We ran RPBE + defect scattering theory on nitrogen displaced off-center from the silicon lattice site in cubic trimolybdenum silicide (No. 223) (remark: not checked against measurements) and found that its residual resistivity in the dilute limit is 14.0 μΩ cm per at.%.